DFT results

According to HSE06, ZrGe [Cmcm] has a computed Eg of 0.00 eV. In the lab, ZrGe (Pnma) shows a band gap of 0 eV (metallic, no gap).

At the HSE12s level, Mg3Y3PtSi2 [P-62m] shows a computed Eg of 0.00 eV.

According to GW (G0W0@r2SCAN), BeCd3SeTe3 [Pmm2] has a computed Eg of 1.82 eV.

According to HSE06, MgZn3S2Se2 [Fmm2] has a computed Eg of 2.99 eV.

At the r2SCAN level, CaBe [Pmma] shows a computed Eg of 0.00 eV.

According to TPSSh, AuCoO2 [P63/mmc] has a computed Eg of 1.09 eV.

According to LDA, RbFeIrAs2 [I-4m2] has a computed Eg of 0.00 eV.

At the HSE06 level, NiAg5 [Cmmm] (+1.5% biaxial strain in the (001) plane) shows a computed Eg of 0.00 eV.

According to PBEsol, low cristobalite (SiO2) (-1% biaxial strain in the (110) plane) has a computed Eg of 5.59 eV. Measurements on unstrained SiO2 (amorphous, fused silica) find a band gap of 9.0 eV (298 K).

According to HSE12, Ti2GeO [R3m] has a computed Eg of 0.00 eV.

At the HSE06 level, BaCa2SrTaNbO9 [P3m1] shows a computed Eg of 4.70 eV.

At the HISS level, Ti2VSi3 [Amm2] (at 12 GPa) shows a computed Eg of 0.00 eV.

At the HSE06 level, Sr3Ti2ZrO9 [P-3m1] shows a computed Eg of 3.75 eV.

According to GW (G0W0@PBE), wurtzite CdSe [P63mc] has a computed Eg of 1.31 eV. Experimentally, it has a band gap of 1.7 eV (bulk).

At the mBEEF level, VZrCN [I41md] shows a computed Eg of 0.00 eV.

At the HISS level, BaPt2Zn2 [I4/mmm] (+2.25% shear strain between [100] and [001]) shows a computed Eg of 0.00 eV.

According to HSE06, TaNbCu3Al3 [P4mm] (-3% biaxial strain in the (001) plane) has a computed Eg of 0.00 eV.

According to SCAN, K2NaAuF6 [Fm-3m] (remark: doubtful: a missing or small moment may come from starting with too little spin, or none) has a computed Eg of 0.00 eV.

At the TASK level, Ga2AlP2Sb [Cm] shows a computed Eg of 1.48 eV.

According to sX-LDA, Au3In [Pm-3m] has a computed Eg of 0.00 eV.

At the HSE06 level, Pb3Sn2SeTe4 [R-3m] (+1.6% biaxial strain in the (11-20) plane, other dimensions held) shows a computed Eg of 0.65 eV.

At the PBEsol level, Ge2PN3 [P21] (remark: doubtful) shows a computed Eg of 0.54 eV.

According to PBEsol, NbMoCN [R3m] (at 10 GPa) has a computed Eg of 0.00 eV.

At the SCAN0 level, Na2BrCl [P4/nmm] (2 + 2 superlattice) shows a computed Eg of 6.87 eV.